compound, space group, system, method, remark, result
BaRh2Ge2, I4/mmm, -, r2SCAN meta-GGA, -, DOS near E_F (about ±0.2 eV) 0.245 states/eV per atom
Pd5Ni, R32, "(10-10) surface, 4.0 Å film", HSE06 hybrid DFT, -, DOS near E_F (about ±0.2 eV) 0.428 states/eV per atom; DOS spin polarization near E_F -37.51 %; maximum spin magnetic moment on a single atom 1.608 μB
(110)-oriented Al2CuPd2Y3Mg surface, Amm2, 5.7 Å film, HSE06 hybrid DFT, -, DOS near E_F (about ±0.2 eV) 0.495 states/eV per atom
V4MoPt5, P4/mmm, "(101) surface, 10.6 Å film", DFT (PBEsol), -, DOS near E_F (about ±0.2 eV) 1.107 states/eV per atom; DOS spin polarization near E_F 4.00 %; maximum spin magnetic moment on a single atom 0.885 μB
NiSe, P63/m, "(0001) surface, 7.5 Å film", r²SCAN+rVV10, -, DOS near E_F (about ±0.2 eV) 0.756 states/eV per atom
Nb3MoRu2 intermetallic, -, "(010) surface slab, about 13 Å thick ({110} on the underlying cubic axes), with Ir for the outermost Ru", DFT-LDA, -, DOS near E_F (about ±0.2 eV) 0.670 states/eV per atom
Ta2Mo intermetallic, C2/m, "(100) facet, 16.0 Å film", r²SCAN+SOC, -, DOS near E_F (about ±0.2 eV) 1.000 states/eV per atom
W5Mo4 intermetallic, I4/mmm, -, HSEsol, -, DOS near E_F (about ±0.2 eV) 0.370 states/eV per atom
BaMgZn2Ga2 intermetallic, P-3m1, "(11-20) facet, 4.4 Å film", DFT (PBEsol), -, DOS near E_F (about ±0.2 eV) 0.509 states/eV per atom
tantalum tungsten carbide (Ta4WC5), -, "(100) surface slab, about 14 Å thick ({211} on the underlying cubic axes), with V for the outermost Ta", mBEEF, -, DOS near E_F (about ±0.2 eV) 0.330 states/eV per atom; DOS spin polarization near E_F 9.20 %; maximum spin magnetic moment on a single atom 1.215 μB
zirconium aluminum nitride (Zr3AlN), Cmcm, "(110) facet, 6.4 Å film", r²SCAN+SOC, -, DOS near E_F (about ±0.2 eV) 0.955 states/eV per atom
Ni5CuAl4 intermetallic, P4/mmm, "(101) facet, 11.3 Å film", HSE06 hybrid DFT, -, DOS near E_F (about ±0.2 eV) 0.348 states/eV per atom
Co2Pt3, I4/mmm, "(110) surface, 3.8 Å film", r2SCAN meta-GGA, -, DOS near E_F (about ±0.2 eV) 0.855 states/eV per atom; DOS spin polarization near E_F -57.23 %; maximum spin magnetic moment on a single atom 2.262 μB
Ag2Al intermetallic, C2/c, "(001) facet, 4.6 Å film", DFT (PBEsol), doubtful, DOS near E_F (about ±0.2 eV) 0.361 states/eV per atom
TaCu2Al intermetallic, P4mm, "(110) facet, 9.9 Å film", r²SCAN+SOC, -, DOS near E_F (about ±0.2 eV) 0.514 states/eV per atom
platinum silver boride (Pt2AgB), P21/m, "(100) facet, 11.2 Å film", DFT (PBEsol), -, DOS near E_F (about ±0.2 eV) 0.331 states/eV per atom